Task: estimate the r2SCAN with HSE06 band edges result for an arsenic vacancy (V<sub>As</sub>) in FeSi<sub>4</sub>As<sub>4</sub> (P1) (1a site at (0.16, 0.02, 0.31)) (remark: further charges may be stable).
Answer: unpaired electrons (charge +1) 0.00, unpaired electrons (charge 0) 1, unpaired electrons (charge -1) 0.00 and unpaired electrons (charge -3) 0.00

Q: What does r2SCAN with HSE06 band edges give for an oxygen-on-fluorine antisite (O<sub>F</sub>) in BaAl(BO<sub>3</sub>)F<sub>2</sub> (P-62c)?
A: The unpaired electrons (charge +1) is 0.00, the unpaired electrons (charge 0) is 1 and the unpaired electrons (charge -1) is 0.00.

Q: What does r2SCAN with HSE06 band edges give for interstitial nitrogen (N<sub>i</sub>) in phenacite-type Ge<sub>3</sub>N<sub>4</sub> (remark: further charges may be stable)?
A: The unpaired electrons (charge +3) is 0.00, the unpaired electrons (charge +1) is 0.00, the unpaired electrons (charge 0) is 1, the unpaired electrons (charge -1) is 0.00 and the unpaired electrons (charge -3) is 0.00.

Task: estimate the r2SCAN with HSE06 band edges result for interstitial calcium (Ca<sub>i</sub>) in K2NiF4-type Ca<sub>2</sub>SiO<sub>4</sub> (remark: further charges may be stable).
Answer: unpaired electrons (charge +2) 0.00, unpaired electrons (charge +1) 1 and unpaired electrons (charge 0) 0.00

Task: estimate the r2SCAN with HSE06 band edges result for substitutional aluminum on the titanium site (Al<sub>Ti</sub>) in ordered CaZr<sub>0.5</sub>Ti<sub>0.5</sub>SiO<sub>5</sub> (P-1).
Answer: unpaired electrons (charge +1) 0.00, unpaired electrons (charge 0) 1 and unpaired electrons (charge -1) 0.00

Q: What does r2SCAN with HSE06 band edges give for Te on Zn's site in Zn3TeS2 (Cc) (site 4a at 0.04 0.4 0.03)?
A: The unpaired electrons (charge +2) is 0.00, the unpaired electrons (charge +1) is 1, the unpaired electrons (charge 0) is 0.00, the unpaired electrons (charge -1) is 1 and the unpaired electrons (charge -2) is 0.00.

Task: estimate the r2SCAN with HSE06 band edges result for N on O's site in BaSn(PO4)2 (C2/m) (site 8j at 0.02 0.26 0.31).
Answer: unpaired electrons (charge +2) 1, unpaired electrons (charge +1) 0.00, unpaired electrons (charge 0) 1 and unpaired electrons (charge -1) 0.00

Task: estimate the r2SCAN with HSE06 band edges result for a boron vacancy (V<sub>B</sub>) in huntite-type NdGa<sub>3</sub>(BO<sub>3</sub>)<sub>4</sub> (9e site (0.44, 0, 0.5)).
Answer: unpaired electrons (charge +3) 0.00, unpaired electrons (charge +2) 1, unpaired electrons (charge +1) 0.00, unpaired electrons (charge 0) 1, unpaired electrons (charge -1) 0.00 and unpaired electrons (charge -3) 0.00

Q: What does r2SCAN+rVV10 with HSE06 band edges give for interstitial titanium (Ti<sub>i</sub>) in RbTi<sub>2</sub>Br<sub>9</sub> (rubidium titanium bromide) (P2/c) (remark: further charges may be stable)?
A: The unpaired electrons (charge +3) is 1, the unpaired electrons (charge +2) is 2, the unpaired electrons (charge +1) is 3 and the unpaired electrons (charge 0) is 4.

Task: estimate the r2SCAN with HSE06 band edges result for an oxygen vacancy (V<sub>O</sub>) in CaSc<sub>2</sub>O<sub>4</sub> (calcium scandium oxide) (Fd-3m) (remark: further charges may be stable).
Answer: unpaired electrons (charge +2) 0.00, unpaired electrons (charge +1) 1 and unpaired electrons (charge 0) 0.00

Task: estimate the r2SCAN with HSE06 band edges result for substitutional manganese on the indium site (Mn<sub>In</sub>) in RbIn<sub>5</sub>S<sub>8</sub> (rubidium indium sulfide) (C2/m) (on the 4i (0.15, 0, 0.42) site).
Answer: unpaired electrons (charge +3) 3, unpaired electrons (charge +1) 3, unpaired electrons (charge 0) 4 and unpaired electrons (charge -1) 5

Q: What does r2SCAN with HSE06 band edges give for substitutional nitrogen on the sulfur site (N<sub>S</sub>) in AgHg<sub>2</sub>AlS<sub>4</sub> (silver mercury aluminum sulfide) (I-42m) (remark: further charges may be stable)?
A: The unpaired electrons (charge +1) is 0.00, the unpaired electrons (charge 0) is 1 and the unpaired electrons (charge -1) is 0.00.

Q: What does r2SCAN with HSE06 band edges give for a sodium-on-tantalum antisite (Na<sub>Ta</sub>) in natrotantite (Na<sub>2</sub>Ta<sub>4</sub>O<sub>11</sub>) (site multiplicity 6, Wyckoff letter b, coordinates 0, 0, 0) (remark: further charges may be stable)?
A: The unpaired electrons (charge 0) is 0.00, the unpaired electrons (charge -1) is 1 and the unpaired electrons (charge -4) is 0.00.

Q: What does r2SCAN+rVV10 with HSE06 band edges give for an indium vacancy (V<sub>In</sub>) in InSiTe<sub>3</sub> (C2/m) (remark: further charges may be stable)?
A: The unpaired electrons (charge +2) is 1, the unpaired electrons (charge +1) is 0.00, the unpaired electrons (charge -2) is 1 and the unpaired electrons (charge -3) is 0.00.

Task: estimate the r2SCAN with HSE06 band edges result for substitutional nitrogen on the oxygen site (N<sub>O</sub>) in Ca<sub>4</sub>Al<sub>2</sub>Si<sub>2</sub>O<sub>11</sub> (C2) (4c position, (x, y, z) = (0.02, 0.79, 0.75)).
Answer: unpaired electrons (charge +1) 2, unpaired electrons (charge 0) 1 and unpaired electrons (charge -1) 0.00

Task: estimate the r2SCAN+rVV10 with HSE06 band edges result for substitutional lithium on the magnesium site (Li<sub>Mg</sub>) in ordered MgTe<sub>0.75</sub>S<sub>0.25</sub> (Pmn2<sub>1</sub>) (site multiplicity 4, Wyckoff letter b, coordinates 0.23, 0.68, 0.0) (remark: further charges may be stable).
Answer: unpaired electrons (charge 0) 1 and unpaired electrons (charge -1) 0.00

Q: What does r2SCAN with HSE06 band edges give for substitutional zirconium on the lanthanum site (Zr<sub>La</sub>) in La<sub>2</sub>Si<sub>2</sub>O<sub>7</sub> (C2/m) (remark: further charges may be stable)?
A: The unpaired electrons (charge +1) is 0.00 and the unpaired electrons (charge 0) is 1.

Q: What does r2SCAN with HSE06 band edges give for interstitial oxygen (O<sub>i</sub>) in Ruddlesden-Popper Sr<sub>2</sub>TiO<sub>4</sub>?
A: The unpaired electrons (charge +1) is 1, the unpaired electrons (charge 0) is 0.00 and the unpaired electrons (charge -2) is 0.00.

Q: What does r2SCAN with HSE06 band edges give for substitutional zirconium on the yttrium site (Zr<sub>Y</sub>) in cubic KY<sub>3</sub>F<sub>10</sub> (remark: further charges may be stable)?
A: The unpaired electrons (charge +1) is 0.00, the unpaired electrons (charge 0) is 1, the unpaired electrons (charge -1) is 0.00 and the unpaired electrons (charge -3) is 0.00.

Task: estimate the r2SCAN with HSE06 band edges result for substitutional carbon on the nitrogen site (C<sub>N</sub>) in Mg<sub>2</sub>InSbN<sub>4</sub> (Pmn2<sub>1</sub>) (2a site at (0, 0.35, 0.1)).
Answer: unpaired electrons (charge +3) 0.00, unpaired electrons (charge +2) 1, unpaired electrons (charge +1) 0.00, unpaired electrons (charge 0) 1 and unpaired electrons (charge -1) 0.00

Q: What does r2SCAN with HSE06 band edges give for substitutional lithium on the magnesium site (Li<sub>Mg</sub>) in ordered Mg<sub>0.5</sub>Zn<sub>0.5</sub>S (P-4m2)?
A: The unpaired electrons (charge +1) is 0.00, the unpaired electrons (charge 0) is 1 and the unpaired electrons (charge -1) is 0.00.

Q: What does r2SCAN with HSE06 band edges give for a strontium vacancy (V<sub>Sr</sub>) in Sr<sub>3</sub>P<sub>6</sub>O<sub>6</sub>N<sub>8</sub> (P-3) (2d site at (1/3, 2/3, 0.12))?
A: The unpaired electrons (charge 0) is 0.00, the unpaired electrons (charge -1) is 1 and the unpaired electrons (charge -2) is 0.00.

Task: estimate the r2SCAN with HSE06 band edges result for substitutional chlorine on the oxygen site (Cl<sub>O</sub>) in PbUO<sub>4</sub> (lead uranium oxide) (Pbcm) (8e site (0.3, 0.09, 0.58)).
Answer: unpaired electrons (charge +1) 0.00 and unpaired electrons (charge 0) 1

Q: What does r2SCAN with HSE06 band edges give for substitutional nitrogen on the oxygen site (N<sub>O</sub>) in Cu<sub>2</sub>HgO<sub>4</sub> (copper mercury oxide) (I4<sub>1</sub>/a)?
A: The unpaired electrons (charge +1) is 0.00, the unpaired electrons (charge 0) is 1 and the unpaired electrons (charge -1) is 0.00.